Relaxed structures from a DFT study of these cases, among others:
- the reaction HF(g) → HF(surface, split or whole) on fluorinated rutile SnO2(110), with 4.7 terminal F and 4.7 bridging F per nm², after adsorbing 0.8 HF per nm²
- the removal of one surface atom as SnF4(g) on fluorinated rutile SnO2(110), with 4.7 terminal F and 4.7 bridging F per nm², after adsorbing 0.8 HF per nm²
- the reaction HF(g) → HF(surface, split or whole) on fluorinated rutile SnO2(110), with 4.7 terminal F and 4.7 bridging F per nm², after adsorbing 1.6 HF per nm²
- the removal of one surface atom as SnF4(g) on fluorinated rutile SnO2(110), with 4.7 terminal F and 4.7 bridging F per nm², after adsorbing 1.6 HF per nm²
- the removal of one surface atom as H2O(g) on fluorinated rutile SnO2(110), with 4.7 terminal F and 4.7 bridging F per nm², after adsorbing 1.6 HF per nm²
- the reaction HF(g) → HF(surface, split or whole) on fluorinated rutile SnO2(110), with 4.7 terminal F and 4.7 bridging F per nm², after adsorbing 3.1 HF per nm²
- the removal of one surface atom as SnF4(g) on fluorinated rutile SnO2(110), with 4.7 terminal F and 4.7 bridging F per nm², after adsorbing 3.1 HF per nm²
- the removal of one surface atom as H2O(g) on fluorinated rutile SnO2(110), with 4.7 terminal F and 4.7 bridging F per nm², after adsorbing 3.1 HF per nm²

They can include metastable forms and reference structures, such as a clean host or a free molecule. Learned potentials proposed many of the starting structures, and made any amorphous part.

The starting surface (F24O84Sn48), relaxed in r2SCAN+rVV10 with the first 78 atoms held:
156
Lattice="11.7086 0 0 4.0184 10.9974 0 0 0 34" pbc="T T F"
F 2.622 1.834 2.001
F 5.241 3.667 2.001
F 7.865 5.499 2.001
F 10.487 7.33 2.001
F 13.108 9.16 2
F 4.019 10.996 2
F 7.162 0.92 2.77
F 9.783 2.751 2.77
F 12.404 4.586 2.769
F 3.317 6.419 2.77
F 5.939 8.251 2.77
F 8.559 10.085 2.769
Sn 11.705 0.003 3.896
Sn 2.618 1.837 3.897
Sn 5.239 3.67 3.898
Sn 7.86 5.502 3.898
Sn 10.481 7.336 3.897
Sn 13.102 9.168 3.897
O 9.626 0.187 4.003
O 4.697 1.655 4.011
O 12.247 2.02 4.004
O 7.318 3.487 4.01
O 3.159 3.853 4.006
O 9.939 5.321 4.011
O 5.781 5.686 4.006
O 12.56 7.154 4.012
O 8.402 7.519 4.005
O 3.473 8.987 4.01
O 11.023 9.352 4.005
O 6.094 10.82 4.011
Sn 5.851 0.004 4.1
Sn 8.472 1.837 4.1
Sn 11.093 3.67 4.098
Sn 13.714 5.503 4.1
Sn 4.627 7.336 4.1
Sn 7.248 9.169 4.099
O 7.161 0.921 5.353
O 9.782 2.755 5.352
O 12.402 4.587 5.352
O 3.316 6.42 5.352
O 5.937 8.254 5.352
O 8.558 10.087 5.352
O 11.704 0.006 5.982
O 2.617 1.838 5.983
O 5.239 3.671 5.984
O 7.86 5.503 5.984
O 10.481 7.336 5.983
O 13.102 9.17 5.983
Sn 1.308 0.92 7.277
Sn 3.929 2.753 7.277
Sn 6.55 4.586 7.278
Sn 9.171 6.419 7.278
Sn 11.792 8.252 7.277
Sn 14.413 10.085 7.277
O 9.217 0.772 7.363
Sn 7.162 0.921 7.416
O 5.106 1.071 7.364
O 11.839 2.604 7.364
Sn 9.783 2.753 7.415
O 7.727 2.903 7.363
O 2.751 4.437 7.364
Sn 12.404 4.586 7.414
O 10.348 4.736 7.364
O 5.373 6.27 7.362
Sn 3.317 6.42 7.415
O 12.969 6.569 7.362
O 7.994 8.103 7.363
Sn 5.938 8.252 7.415
O 3.882 8.402 7.363
O 10.614 9.936 7.362
Sn 8.559 10.085 7.415
O 6.503 10.235 7.362
O 11.706 0.004 8.594
O 2.618 1.837 8.595
O 5.239 3.671 8.595
O 7.86 5.504 8.595
O 10.482 7.336 8.595
O 13.102 9.169 8.594
O 7.162 0.921 9.455
O 9.783 2.754 9.454
O 12.404 4.587 9.454
O 3.317 6.42 9.454
O 5.937 8.253 9.454
O 8.559 10.085 9.454
Sn 11.705 0.004 10.632
Sn 2.618 1.837 10.632
Sn 5.239 3.67 10.633
Sn 7.86 5.503 10.633
Sn 10.482 7.336 10.633
Sn 13.103 9.169 10.632
O 9.65 0.154 10.685
O 4.674 1.688 10.686
O 12.271 1.986 10.685
O 7.295 3.521 10.685
O 3.183 3.819 10.685
O 9.916 5.354 10.685
O 5.804 5.653 10.685
O 12.537 7.186 10.685
O 8.425 7.485 10.685
O 3.45 9.019 10.684
O 11.047 9.318 10.685
O 6.071 10.852 10.685
Sn 5.851 0.004 10.772
Sn 8.472 1.837 10.772
Sn 11.094 3.67 10.771
Sn 13.715 5.503 10.772
Sn 4.627 7.336 10.772
Sn 7.248 9.169 10.772
O 7.162 0.92 12.066
O 9.783 2.753 12.066
O 12.404 4.586 12.066
O 3.317 6.419 12.066
O 5.938 8.252 12.067
O 8.559 10.085 12.066
O 11.706 0.004 12.696
O 2.618 1.837 12.696
O 5.239 3.671 12.696
O 7.86 5.503 12.696
O 10.481 7.336 12.696
O 13.103 9.169 12.695
Sn 1.307 0.921 13.949
Sn 3.929 2.754 13.948
Sn 6.55 4.587 13.95
Sn 9.171 6.419 13.948
Sn 11.792 8.252 13.948
Sn 14.413 10.085 13.948
O 9.241 0.738 14.042
O 5.083 1.103 14.04
O 11.862 2.571 14.042
O 7.704 2.936 14.04
O 2.774 4.404 14.043
O 10.325 4.769 14.039
O 5.396 6.237 14.043
O 12.946 6.602 14.04
O 8.017 8.07 14.043
O 3.859 8.434 14.041
O 10.638 9.903 14.041
O 6.48 10.267 14.041
Sn 7.162 0.921 14.153
Sn 9.783 2.754 14.153
Sn 12.404 4.587 14.152
Sn 3.316 6.42 14.153
Sn 5.938 8.252 14.153
Sn 8.559 10.085 14.153
F 11.706 0.003 15.278
F 2.619 1.836 15.278
F 5.241 3.668 15.278
F 7.862 5.502 15.278
F 10.483 7.335 15.278
F 13.103 9.168 15.277
F 7.16 0.922 16.05
F 9.781 2.755 16.049
F 12.399 4.587 16.049
F 3.313 6.42 16.05
F 8.559 10.087 16.05
F 5.936 8.253 16.05

The surface at one coverage (F25HO84Sn48), relaxed in r2SCAN+rVV10 with the first 78 atoms held:
158
Lattice="11.7086 0 0 4.0184 10.9974 0 0 0 34" pbc="T T F"
F 2.622 1.834 2.001
F 5.241 3.667 2.001
F 7.865 5.499 2.001
F 10.487 7.33 2.001
F 13.108 9.16 2
F 4.019 10.996 2
F 7.162 0.92 2.77
F 9.783 2.751 2.77
F 12.404 4.586 2.769
F 3.317 6.419 2.77
F 5.939 8.251 2.77
F 8.559 10.085 2.769
Sn 11.705 0.003 3.896
Sn 2.618 1.837 3.897
Sn 5.239 3.67 3.898
Sn 7.86 5.502 3.898
Sn 10.481 7.336 3.897
Sn 13.102 9.168 3.897
O 9.626 0.187 4.003
O 4.697 1.655 4.011
O 12.247 2.02 4.004
O 7.318 3.487 4.01
O 3.159 3.853 4.006
O 9.939 5.321 4.011
O 5.781 5.686 4.006
O 12.56 7.154 4.012
O 8.402 7.519 4.005
O 3.473 8.987 4.01
O 11.023 9.352 4.005
O 6.094 10.82 4.011
Sn 5.851 0.004 4.1
Sn 8.472 1.837 4.1
Sn 11.093 3.67 4.098
Sn 13.714 5.503 4.1
Sn 4.627 7.336 4.1
Sn 7.248 9.169 4.099
O 7.161 0.921 5.353
O 9.782 2.755 5.352
O 12.402 4.587 5.352
O 3.316 6.42 5.352
O 5.937 8.254 5.352
O 8.558 10.087 5.352
O 11.704 0.006 5.982
O 2.617 1.838 5.983
O 5.239 3.671 5.984
O 7.86 5.503 5.984
O 10.481 7.336 5.983
O 13.102 9.17 5.983
Sn 1.308 0.92 7.277
Sn 3.929 2.753 7.277
Sn 6.55 4.586 7.278
Sn 9.171 6.419 7.278
Sn 11.792 8.252 7.277
Sn 14.413 10.085 7.277
O 9.217 0.772 7.363
Sn 7.162 0.921 7.416
O 5.106 1.071 7.364
O 11.839 2.604 7.364
Sn 9.783 2.753 7.415
O 7.727 2.903 7.363
O 2.751 4.437 7.364
Sn 12.404 4.586 7.414
O 10.348 4.736 7.364
O 5.373 6.27 7.362
Sn 3.317 6.42 7.415
O 12.969 6.569 7.362
O 7.994 8.103 7.363
Sn 5.938 8.252 7.415
O 3.882 8.402 7.363
O 10.614 9.936 7.362
Sn 8.559 10.085 7.415
O 6.503 10.235 7.362
O 11.706 0.004 8.594
O 2.618 1.837 8.595
O 5.239 3.671 8.595
O 7.86 5.504 8.595
O 10.482 7.336 8.595
O 13.102 9.169 8.594
O 7.162 0.919 9.451
O 9.785 2.754 9.452
O 12.406 4.587 9.453
O 3.315 6.421 9.454
O 5.938 8.255 9.455
O 8.556 10.084 9.454
Sn 11.705 0.005 10.632
Sn 2.618 1.837 10.628
Sn 5.244 3.674 10.642
Sn 7.856 5.501 10.644
Sn 10.481 7.336 10.63
Sn 13.102 9.169 10.632
O 9.649 0.153 10.682
O 4.675 1.69 10.689
O 12.271 1.987 10.681
O 7.298 3.518 10.674
O 3.186 3.82 10.695
O 9.913 5.354 10.693
O 5.803 5.655 10.675
O 12.537 7.187 10.684
O 8.425 7.484 10.694
O 3.449 9.02 10.687
O 11.046 9.319 10.681
O 6.071 10.851 10.684
Sn 5.849 0.004 10.763
Sn 8.473 1.838 10.765
Sn 11.094 3.671 10.769
Sn 13.716 5.504 10.774
Sn 4.627 7.337 10.771
Sn 7.247 9.168 10.777
O 7.163 0.916 12.054
O 9.786 2.748 12.061
O 12.397 4.593 12.062
O 3.319 6.422 12.066
O 5.936 8.25 12.069
O 8.563 10.089 12.066
O 11.702 0.006 12.695
O 2.616 1.826 12.686
O 5.263 3.681 12.708
O 7.841 5.491 12.712
O 10.483 7.348 12.693
O 13.097 9.17 12.696
Sn 1.305 0.921 13.95
Sn 3.921 2.76 13.918
Sn 9.167 6.426 13.93
Sn 14.414 10.081 13.945
O 9.231 0.73 14.036
O 5.091 1.109 14.04
O 11.865 2.573 14.026
O 7.711 2.928 14.021
O 2.759 4.409 14.017
Sn 6.555 4.579 14.031
O 10.318 4.766 14.042
O 12.943 6.606 14.039
O 8.02 8.085 14.033
Sn 11.792 8.255 13.954
O 3.86 8.432 14.041
O 6.477 10.271 14.041
Sn 7.162 0.921 14.128
Sn 9.789 2.75 14.143
Sn 12.398 4.592 14.149
O 5.397 6.234 14.067
O 10.644 9.915 14.071
Sn 3.317 6.416 14.153
Sn 5.94 8.249 14.156
Sn 8.553 10.094 14.152
F 11.699 0.005 15.276
F 2.622 1.842 15.263
F 5.153 3.681 15.273
F 7.877 5.571 15.283
F 10.478 7.338 15.27
F 13.104 9.172 15.281
F 9.82 2.664 16.039
F 12.391 4.58 16.046
F 3.29 6.421 16.05
F 7.18 1.024 16.055
F 5.941 8.276 16.052
F 8.572 10.117 16.05
H 7.327 2.609 16.746
F 7.224 3.541 16.799

The surface at one coverage (F26H2O84Sn48), relaxed in r2SCAN+rVV10 with the first 78 atoms held:
160
Lattice="11.7086 0 0 4.0184 10.9974 0 0 0 34" pbc="T T F"
F 2.622 1.834 2.001
F 5.241 3.667 2.001
F 7.865 5.499 2.001
F 10.487 7.33 2.001
F 13.108 9.16 2
F 4.019 10.996 2
F 7.162 0.92 2.77
F 9.783 2.751 2.77
F 12.404 4.586 2.769
F 3.317 6.419 2.77
F 5.939 8.251 2.77
F 8.559 10.085 2.769
Sn 11.705 0.003 3.896
Sn 2.618 1.837 3.897
Sn 5.239 3.67 3.898
Sn 7.86 5.502 3.898
Sn 10.481 7.336 3.897
Sn 13.102 9.168 3.897
O 9.626 0.187 4.003
O 4.697 1.655 4.011
O 12.247 2.02 4.004
O 7.318 3.487 4.01
O 3.159 3.853 4.006
O 9.939 5.321 4.011
O 5.781 5.686 4.006
O 12.56 7.154 4.012
O 8.402 7.519 4.005
O 3.473 8.987 4.01
O 11.023 9.352 4.005
O 6.094 10.82 4.011
Sn 5.851 0.004 4.1
Sn 8.472 1.837 4.1
Sn 11.093 3.67 4.098
Sn 13.714 5.503 4.1
Sn 4.627 7.336 4.1
Sn 7.248 9.169 4.099
O 7.161 0.921 5.353
O 9.782 2.755 5.352
O 12.402 4.587 5.352
O 3.316 6.42 5.352
O 5.937 8.254 5.352
O 8.558 10.087 5.352
O 11.704 0.006 5.982
O 2.617 1.838 5.983
O 5.239 3.671 5.984
O 7.86 5.503 5.984
O 10.481 7.336 5.983
O 13.102 9.17 5.983
Sn 1.308 0.92 7.277
Sn 3.929 2.753 7.277
Sn 6.55 4.586 7.278
Sn 9.171 6.419 7.278
Sn 11.792 8.252 7.277
Sn 14.413 10.085 7.277
O 9.217 0.772 7.363
Sn 7.162 0.921 7.416
O 5.106 1.071 7.364
O 11.839 2.604 7.364
Sn 9.783 2.753 7.415
O 7.727 2.903 7.363
O 2.751 4.437 7.364
Sn 12.404 4.586 7.414
O 10.348 4.736 7.364
O 5.373 6.27 7.362
Sn 3.317 6.42 7.415
O 12.969 6.569 7.362
O 7.994 8.103 7.363
Sn 5.938 8.252 7.415
O 3.882 8.402 7.363
O 10.614 9.936 7.362
Sn 8.559 10.085 7.415
O 6.503 10.235 7.362
O 11.706 0.004 8.594
O 2.618 1.837 8.595
O 5.239 3.671 8.595
O 7.86 5.504 8.595
O 10.482 7.336 8.595
O 13.102 9.169 8.594
O 12.404 4.587 9.45
O 7.164 0.919 9.451
O 9.784 2.751 9.451
O 3.32 6.424 9.454
O 5.932 8.251 9.455
O 8.559 10.086 9.45
Sn 11.705 0.004 10.627
Sn 2.623 1.842 10.641
Sn 5.235 3.667 10.641
Sn 7.864 5.506 10.642
Sn 10.476 7.333 10.641
Sn 13.103 9.169 10.627
O 9.65 0.153 10.678
O 4.677 1.685 10.672
O 12.273 1.987 10.694
O 7.293 3.524 10.7
O 3.182 3.823 10.672
O 9.918 5.35 10.672
O 5.805 5.651 10.705
O 12.534 7.187 10.691
O 8.422 7.488 10.672
O 3.451 9.018 10.682
O 11.046 9.316 10.694
O 6.072 10.856 10.691
Sn 5.851 0.004 10.767
Sn 8.472 1.837 10.766
Sn 11.094 3.67 10.766
Sn 13.715 5.505 10.761
Sn 4.628 7.335 10.781
Sn 7.246 9.169 10.761
O 7.161 0.925 12.057
O 9.779 2.756 12.057
O 12.41 4.587 12.054
O 3.309 6.416 12.068
O 5.943 8.259 12.068
O 8.556 10.08 12.054
O 2.643 1.853 12.708
O 5.209 3.657 12.709
O 7.883 5.527 12.709
O 10.458 7.318 12.708
O 13.112 9.169 12.686
O 15.72 10.993 12.686
Sn 1.303 0.924 13.912
Sn 6.541 4.598 13.909
Sn 11.79 8.257 13.912
O 9.241 0.738 14.014
O 5.087 1.099 14.019
O 11.857 2.582 14.009
Sn 3.932 2.745 14.039
O 7.702 2.938 14.049
O 10.328 4.763 14.019
O 5.382 6.256 14.015
Sn 9.177 6.413 14.039
O 12.94 6.594 14.041
O 3.855 8.441 14.046
O 10.63 9.911 14.01
Sn 14.412 10.088 13.953
O 6.49 10.271 14.041
Sn 7.165 0.924 14.139
Sn 9.779 2.752 14.139
O 2.762 4.398 14.093
Sn 12.405 4.582 14.128
O 8.026 8.08 14.093
Sn 8.563 10.083 14.129
Sn 3.313 6.423 14.155
Sn 5.936 8.257 14.155
F 11.71 0.017 15.262
F 2.524 1.847 15.276
F 5.251 3.751 15.273
F 7.78 5.519 15.273
F 10.505 7.428 15.276
F 13.089 9.169 15.262
F 7.202 0.834 16.036
F 9.851 2.686 16.035
F 12.28 4.607 16.054
F 3.295 6.428 16.052
F 5.936 8.275 16.052
F 8.582 10.208 16.055
H 4.705 0.799 16.728
H 10.74 5.019 16.728
F 4.601 1.732 16.776
F 9.9 5.438 16.776

The surface at one coverage (F28H4O84Sn48), relaxed in r2SCAN+rVV10 with the first 78 atoms held:
164
Lattice="11.7086 0 0 4.0184 10.9974 0 0 0 34" pbc="T T F"
F 2.622 1.834 2.001
F 5.241 3.667 2.001
F 7.865 5.499 2.001
F 10.487 7.33 2.001
F 13.108 9.16 2
F 4.019 10.996 2
F 7.162 0.92 2.77
F 9.783 2.751 2.77
F 12.404 4.586 2.769
F 3.317 6.419 2.77
F 5.939 8.251 2.77
F 8.559 10.085 2.769
Sn 11.705 0.003 3.896
Sn 2.618 1.837 3.897
Sn 5.239 3.67 3.898
Sn 7.86 5.502 3.898
Sn 10.481 7.336 3.897
Sn 13.102 9.168 3.897
O 9.626 0.187 4.003
O 4.697 1.655 4.011
O 12.247 2.02 4.004
O 7.318 3.487 4.01
O 3.159 3.853 4.006
O 9.939 5.321 4.011
O 5.781 5.686 4.006
O 12.56 7.154 4.012
O 8.402 7.519 4.005
O 3.473 8.987 4.01
O 11.023 9.352 4.005
O 6.094 10.82 4.011
Sn 5.851 0.004 4.1
Sn 8.472 1.837 4.1
Sn 11.093 3.67 4.098
Sn 13.714 5.503 4.1
Sn 4.627 7.336 4.1
Sn 7.248 9.169 4.099
O 7.161 0.921 5.353
O 9.782 2.755 5.352
O 12.402 4.587 5.352
O 3.316 6.42 5.352
O 5.937 8.254 5.352
O 8.558 10.087 5.352
O 11.704 0.006 5.982
O 2.617 1.838 5.983
O 5.239 3.671 5.984
O 7.86 5.503 5.984
O 10.481 7.336 5.983
O 13.102 9.17 5.983
Sn 1.308 0.92 7.277
Sn 3.929 2.753 7.277
Sn 6.55 4.586 7.278
Sn 9.171 6.419 7.278
Sn 11.792 8.252 7.277
Sn 14.413 10.085 7.277
O 9.217 0.772 7.363
Sn 7.162 0.921 7.416
O 5.106 1.071 7.364
O 11.839 2.604 7.364
Sn 9.783 2.753 7.415
O 7.727 2.903 7.363
O 2.751 4.437 7.364
Sn 12.404 4.586 7.414
O 10.348 4.736 7.364
O 5.373 6.27 7.362
Sn 3.317 6.42 7.415
O 12.969 6.569 7.362
O 7.994 8.103 7.363
Sn 5.938 8.252 7.415
O 3.882 8.402 7.363
O 10.614 9.936 7.362
Sn 8.559 10.085 7.415
O 6.503 10.235 7.362
O 11.706 0.004 8.594
O 2.618 1.837 8.595
O 5.239 3.671 8.595
O 7.86 5.504 8.595
O 10.482 7.336 8.595
O 13.102 9.169 8.594
O 7.153 0.949 9.445
O 8.543 10.089 9.441
O 9.79 2.776 9.456
O 12.411 4.572 9.458
O 3.333 6.393 9.457
O 5.947 8.235 9.453
O 9.652 0.172 10.631
Sn 5.238 3.668 10.633
Sn 7.864 5.503 10.633
Sn 10.491 7.339 10.625
O 3.465 9.016 10.64
O 11.032 9.325 10.637
Sn 15.713 10.994 10.616
Sn 5.858 0.001 10.725
O 4.672 1.682 10.7
Sn 2.609 1.828 10.651
Sn 8.488 1.843 10.745
O 12.264 1.981 10.701
O 7.296 3.52 10.691
O 3.181 3.811 10.72
O 9.919 5.352 10.695
O 5.806 5.65 10.706
O 12.54 7.174 10.653
O 8.424 7.488 10.698
Sn 13.107 9.172 10.691
O 6.063 10.845 10.678
Sn 11.1 3.671 10.787
Sn 13.715 5.507 10.773
Sn 4.625 7.338 10.766
Sn 7.239 9.166 10.754
O 7.178 0.923 12.043
O 8.556 10.108 12.022
O 9.768 2.743 12.087
O 12.414 4.587 12.072
O 3.325 6.441 12.078
O 5.931 8.259 12.078
O 2.591 1.776 12.734
O 5.247 3.637 12.701
O 7.882 5.493 12.7
O 10.517 7.365 12.674
O 13.136 9.233 12.684
O 15.719 10.987 12.68
H 15.004 10.443 13.068
Sn 3.908 2.739 13.941
Sn 6.554 4.585 13.945
Sn 9.221 6.439 13.921
Sn 11.902 8.315 13.872
Sn 1.254 0.877 14.044
O 2.784 4.397 14.037
O 10.351 4.789 14.018
O 5.416 6.231 14.025
O 8.065 8.087 14.043
O 10.605 9.932 14.006
Sn 7.169 0.91 14.081
O 5.106 1.101 14.132
O 11.852 2.584 14.051
O 7.672 2.911 14.098
O 12.984 6.601 14.056
Sn 8.567 10.092 14.062
O 6.54 10.25 14.051
O 9.233 0.79 14.245
Sn 9.794 2.808 14.167
Sn 12.421 4.595 14.158
Sn 3.331 6.397 14.153
Sn 5.997 8.233 14.154
O 3.914 8.433 14.186
H 3.686 8.84 15.044
H 9.505 0.479 15.162
F 10.509 7.362 15.212
F 2.653 1.84 15.3
F 5.228 3.671 15.272
F 7.886 5.516 15.251
F 0.233 0.007 15.41
F 12.598 9.097 15.609
F 7.168 0.562 16.095
F 9.691 2.912 16.064
F 12.417 4.578 16.055
F 3.371 6.422 16.055
F 6.048 8.221 16.057
F 8.6 10.067 16.081
F 9.728 0.135 16.699
H 9.535 9.67 16.734
F 10.378 9.28 17.279
Sn 12.209 10.221 17.421
F 12.956 8.736 18.303
F 7.587 0.359 18.797

The surface at one coverage (F30H6O84Sn48), relaxed in r2SCAN+rVV10 with the first 78 atoms held:
168
Lattice="11.7086 0 0 4.0184 10.9974 0 0 0 34" pbc="T T F"
F 2.622 1.834 2.001
F 5.241 3.667 2.001
F 7.865 5.499 2.001
F 10.487 7.33 2.001
F 13.108 9.16 2
F 4.019 10.996 2
F 7.162 0.92 2.77
F 9.783 2.751 2.77
F 12.404 4.586 2.769
F 3.317 6.419 2.77
F 5.939 8.251 2.77
F 8.559 10.085 2.769
Sn 11.705 0.003 3.896
Sn 2.618 1.837 3.897
Sn 5.239 3.67 3.898
Sn 7.86 5.502 3.898
Sn 10.481 7.336 3.897
Sn 13.102 9.168 3.897
O 9.626 0.187 4.003
O 4.697 1.655 4.011
O 12.247 2.02 4.004
O 7.318 3.487 4.01
O 3.159 3.853 4.006
O 9.939 5.321 4.011
O 5.781 5.686 4.006
O 12.56 7.154 4.012
O 8.402 7.519 4.005
O 3.473 8.987 4.01
O 11.023 9.352 4.005
O 6.094 10.82 4.011
Sn 5.851 0.004 4.1
Sn 8.472 1.837 4.1
Sn 11.093 3.67 4.098
Sn 13.714 5.503 4.1
Sn 4.627 7.336 4.1
Sn 7.248 9.169 4.099
O 7.161 0.921 5.353
O 9.782 2.755 5.352
O 12.402 4.587 5.352
O 3.316 6.42 5.352
O 5.937 8.254 5.352
O 8.558 10.087 5.352
O 11.704 0.006 5.982
O 2.617 1.838 5.983
O 5.239 3.671 5.984
O 7.86 5.503 5.984
O 10.481 7.336 5.983
O 13.102 9.17 5.983
Sn 1.308 0.92 7.277
Sn 3.929 2.753 7.277
Sn 6.55 4.586 7.278
Sn 9.171 6.419 7.278
Sn 11.792 8.252 7.277
Sn 14.413 10.085 7.277
O 9.217 0.772 7.363
Sn 7.162 0.921 7.416
O 5.106 1.071 7.364
O 11.839 2.604 7.364
Sn 9.783 2.753 7.415
O 7.727 2.903 7.363
O 2.751 4.437 7.364
Sn 12.404 4.586 7.414
O 10.348 4.736 7.364
O 5.373 6.27 7.362
Sn 3.317 6.42 7.415
O 12.969 6.569 7.362
O 7.994 8.103 7.363
Sn 5.938 8.252 7.415
O 3.882 8.402 7.363
O 10.614 9.936 7.362
Sn 8.559 10.085 7.415
O 6.503 10.235 7.362
O 11.706 0.004 8.594
O 2.618 1.837 8.595
O 5.239 3.671 8.595
O 7.86 5.504 8.595
O 10.482 7.336 8.595
O 13.102 9.169 8.594
O 7.163 0.933 9.437
O 9.787 2.769 9.449
O 5.918 8.259 9.445
O 12.396 4.6 9.455
O 3.304 6.432 9.455
O 8.553 10.085 9.455
Sn 11.694 0.009 10.632
Sn 2.615 1.855 10.649
Sn 7.86 5.51 10.635
Sn 10.472 7.34 10.644
Sn 13.092 9.171 10.635
Sn 5.852 0.023 10.732
O 9.638 0.151 10.652
O 4.679 1.695 10.685
Sn 8.48 1.845 10.746
O 12.266 1.989 10.67
O 7.296 3.523 10.69
Sn 5.237 3.684 10.656
O 3.186 3.832 10.657
O 9.918 5.359 10.705
O 5.808 5.666 10.666
O 12.526 7.19 10.714
O 8.422 7.502 10.675
O 3.441 9.018 10.699
Sn 7.225 9.172 10.743
O 11.027 9.321 10.68
O 6.066 10.859 10.698
Sn 11.099 3.672 10.778
Sn 13.714 5.505 10.775
Sn 4.619 7.335 10.771
O 7.196 0.862 12.015
O 5.96 8.241 12.045
O 8.574 10.067 12.043
O 9.783 2.733 12.054
O 12.429 4.564 12.066
O 3.319 6.422 12.071
O 11.63 0.032 12.681
O 2.622 1.871 12.698
O 5.219 3.751 12.714
O 7.873 5.529 12.691
O 10.447 7.354 12.733
O 13.056 9.181 12.705
H 8.287 10.501 12.876
Sn 1.319 0.883 13.925
O 5.12 1.141 13.967
O 11.841 2.524 14.036
Sn 3.97 2.714 14.031
O 7.692 2.934 14.011
Sn 6.549 4.643 13.97
O 10.392 4.704 14.001
Sn 9.226 6.312 13.979
O 12.963 6.554 14.045
Sn 11.822 8.193 13.975
Sn 14.375 10.1 13.956
O 6.435 10.267 14.022
O 9.158 0.728 14.086
Sn 7.075 0.961 14.056
Sn 9.774 2.717 14.139
O 2.815 4.396 14.072
O 5.424 6.352 14.056
F 7.984 7.941 14.059
Sn 5.911 8.376 14.11
O 3.841 8.457 14.058
Sn 12.461 4.507 14.157
Sn 3.346 6.415 14.161
O 10.754 9.893 14.269
H 10.102 9.845 15.047
F 11.631 0.016 15.282
F 2.498 1.901 15.258
F 5.243 3.804 15.295
O 7.884 5.511 15.301
F 10.463 7.309 15.3
F 13.16 9.091 15.303
F 9.69 2.817 16.041
F 7.198 0.988 16.086
F 12.385 4.569 16.054
H 8.024 5.019 16.144
F 3.351 6.471 16.061
F 6.121 8.317 16.074
F 9.268 10.078 16.267
F 4.535 1.705 16.688
H 6.274 9.454 16.84
F 7.245 4.142 17.386
F 6.291 10.306 17.359
Sn 5.785 0.523 17.542
H 6.996 3.331 17.835
H 7.332 10.603 18.094
F 6.47 2.062 18.525
F 10.924 10.306 18.458
F 8.139 10.874 18.669
